DFT results

| formula | symmetry | case | method | remark | result |
|---|---|---|---|---|---|
| low quartz (SiO2) | - | Al dopant on a Si site (AlSi), total magnetization (μB): 2 for q = +1, 1 for q = 0 | HSE | such energies were too low in their lab check | classical (Franck-Condon) emission energy for radiative electron capture at charge +1 6.53 eV; vertical excitation energy from the VBM to the defect level, initial charge state +1 1.29 eV |
| monoclinic HfO2 | P21/c | vanadium (V, which isn't a vacancy) on Hf's site, net spin 0 μB at charge +1 and 1 μB at charge 0 | HISS | such values missed their lab check | classical (Franck-Condon) emission energy for radiative electron capture at charge +1 3.61 eV; vertical electron photoionization energy of the defect in charge state 0 6.08 eV |
| beta-Si3N4 | P63/m | interstitial N, net spin 1 μB at charge 0 and 0 μB at charge -1, in a metastable form at charge -1 | HSE | such energies were too low in their lab check | classical (Franck-Condon) emission energy for radiative electron capture at charge 0 1.96 eV; vertical electron photoionization energy of the defect in charge state -1 3.92 eV; vertical emission energy for radiative hole capture at charge state -1 1.85 eV; vertical excitation energy from the VBM to the defect level, initial charge state 0 3.81 eV |
| GaN (gallium nitride) | - | Tc on the Ga site, N↑ − N↓ equivalent to 1 μB at q = +1 and 0 μB at q = 0 | HISS | such values missed their lab check | classical (Franck-Condon) emission energy for radiative electron capture at charge +1 0.91 eV; vertical electron photoionization energy of the defect in charge state 0 2.04 eV; vertical emission energy for radiative hole capture at charge state 0 2.02 eV; vertical excitation energy from the VBM to the defect level, initial charge state +1 3.15 eV |
| c-Si | - | complex of a substitutional Au impurity and a substitutional In impurity (AuSi–InSi), total magnetization (μB): 2 for q = 0, 1 for q = -1 | HSE | the spin is unsure; such energies were too low in their lab check | classical (Franck-Condon) emission energy for radiative electron capture at charge 0 0.36 eV; vertical electron photoionization energy of the defect in charge state -1 0.63 eV; vertical emission energy for radiative hole capture at charge state -1 0.51 eV; vertical excitation energy from the VBM to the defect level, initial charge state 0 0.78 eV |
| 4H-SiC | - | Cu dopant on a Si site (CuSi), hexagonal Si site, spin moment 3 μB in charge state 0 and 2 μB in charge state -1 | HSE | such energies were too low in their lab check | classical (Franck-Condon) emission energy for radiative electron capture at charge 0 1.63 eV; vertical electron photoionization energy of the defect in charge state -1 2.17 eV; vertical emission energy for radiative hole capture at charge state -1 0.97 eV; vertical excitation energy from the VBM to the defect level, initial charge state 0 1.51 eV |
| monoclinic ZrO2 | P21/c | Os dopant on a Zr site (OsZr), total magnetic moment 1 μB for q = -3 and 0 μB for q = -4, metastable configuration at q = -3 | DD-r2SCAN | one charge is never the lowest (negative U); such values missed their lab check | classical (Franck-Condon) emission energy for radiative electron capture at charge -3 0.50 eV; vertical electron photoionization energy of the defect in charge state -4 2.34 eV |
| Si2N2O | Cmc21 | N monovacancy (VN), total magnetization (μB): 0 for q = +3, 1 for q = +2 | r²SCAN | the same atoms are lower as another defect; one charge is never the lowest (negative U); such energies were too low in their lab check | classical (Franck-Condon) emission energy for radiative electron capture at charge +3 2.70 eV; vertical excitation energy from the VBM to the defect level, initial charge state +3 2.92 eV |
| monoclinic Ga2O3 | - | interstitial N atom (N_i), total magnetic moment 1 μB for q = 0 and 0 μB for q = -1, metastable configuration at q = -1 | r²SCAN | a lower electronic state was found; the host also self-traps holes; such energies were too low in their lab check | vertical emission energy for radiative hole capture at charge state -1 1.63 eV |